First-principles data

Nb3Ni2 (I4/mmm) by DFT-r2SCAN → volume per atom 14.9 Å3/atom
CaCo2Si2N (I4/mmm, #139) by DFT-HSE06 → calculated band gap Eg 0.00 eV
YGa6AlN8 (P-42m) by r2SCAN+SOC → volume per atom 12.0 Å3/atom
In4Al2NAs5 (Pm) by DFT-PBEsol → bulk modulus B0 67 GPa
SrMg2Si2O7 (Imm2, #44) by r2SCAN+D3(BJ) → average high-frequency dielectric constant 2.993, orientationally averaged refractive index in the long-wavelength limit 1.730
CdSiF6 (R-3, #148), +2% biaxial strain in (10-10), no Poisson relaxation by DFT-HSE06 → mean NN distance 1.760 Å, shortest bond length from F to its first coordination sphere 1.692 Å, d_max from F to its first coordination shell 1.694 Å
Ni6SiGa (P4/mmm) by r2SCAN+rVV10 → calculated band gap Eg 0.00 eV
CdAlBiSe (R3m, #160) by DFT-PBEsol → bulk modulus B0 46 GPa
In2AlNAs2 (I-4m2) by DFT-HSE06 (remark: without LO-TO splitting) → highest phonon wavenumber at q = 0 (without LO–TO splitting) 443 cm⁻¹
ordered Ba0.5Ca0.5WO4 (I-4m2, #119) by DFT-r2SCAN → minimum optical phonon frequency ω_min at the Γ point (imaginary modes negative) -31.32 cm⁻¹
In2GaP3 (P3m1), -2.25% biaxial strain in the (0001) plane, other dimensions held by DFT-r2SCAN → mean NN distance 2.421 Å, shortest bond length from Ga to its first coordination sphere 2.334 Å, d_max from Ga to its first coordination shell 2.407 Å
Ga2AlBSb4 (P3m1, #156) by PET-OMat-S (machine-learned potential) (remark: without LO-TO splitting) → highest phonon wavenumber at q = 0 (without LO–TO splitting) 501 cm⁻¹